First-principles data

r2SCAN meta-GGA run on BaPdPtGa in R3m, No. 160 finished: unscreened intraband plasma energy = 4.49 eV, smallest principal Drude plasma energy ħω_p = 2.22 eV, lowest plasmon energy = 10.03 eV, −ε′/ε″ (633 nm) = 0.48, total solar absorptance of an opaque surface = 41 %, daylight transmittance of a 10 nm film = 42 %
r2SCAN meta-GGA run on Ca2AgGe2 in C2/m, No. 12 finished: unscreened intraband plasma energy = 3.17 eV, smallest principal Drude plasma energy ħω_p = 2.21 eV, lowest plasmon energy = 13.09 eV, total solar absorptance of an opaque surface = 56 %, daylight transmittance of a 10 nm film = 28 %, spectral extent of optical hyperbolicity = 0.11 eV
r2SCAN meta-GGA run on Ca3Cu3Ga8 in Immm finished: unscreened intraband plasma energy = 4.33 eV, smallest principal Drude plasma energy ħω_p = 3.93 eV, lowest plasmon energy = 13.72 eV, −ε′/ε″ (633 nm) = 0.05, total solar absorptance of an opaque surface = 39 %, daylight transmittance of a 10 nm film = 18 %
r2SCAN meta-GGA run on BaCaCuGeSi2 in Fmmm, No. 69 finished: unscreened intraband plasma energy = 1.59 eV, smallest principal Drude plasma energy ħω_p = 0.97 eV, lowest plasmon energy = 12.11 eV, total solar absorptance of an opaque surface = 57 %, daylight transmittance of a 10 nm film = 27 %, spectral extent of optical hyperbolicity = 0.02 eV
r2SCAN meta-GGA run on HfZrCoNi in F-43m, No. 216 finished: unscreened intraband plasma energy = 4.40 eV, lowest plasmon energy = 16.55 eV, total solar absorptance of an opaque surface = 44 %, daylight transmittance of a 10 nm film = 30 %, average interband ε₂ between 800 and 2500 nm = 33
r2SCAN meta-GGA run on NiCu in P-3m1, No. 164 finished: unscreened intraband plasma energy = 5.65 eV, smallest principal Drude plasma energy ħω_p = 5.09 eV, −ε′/ε″ (633 nm) = 0.56, total solar absorptance of an opaque surface = 28 %, daylight transmittance of a 10 nm film = 23 %, spectral extent of optical hyperbolicity = 0.00 eV
r2SCAN meta-GGA run on NdAg2Ge2 in I4/mmm, No. 139 finished: unscreened intraband plasma energy = 4.32 eV, smallest principal Drude plasma energy ħω_p = 3.92 eV, lowest plasmon energy = 14.33 eV, −ε′/ε″ (633 nm) = 0.03, total solar absorptance of an opaque surface = 45 %, daylight transmittance of a 10 nm film = 31 %
r2SCAN meta-GGA run on SrPdSn3 in I4mm finished: unscreened intraband plasma energy = 4.65 eV, smallest principal Drude plasma energy ħω_p = 3.87 eV, lowest plasmon energy = 12.36 eV, total solar absorptance of an opaque surface = 39 %, daylight transmittance of a 10 nm film = 20 %, spectral extent of optical hyperbolicity = 0.00 eV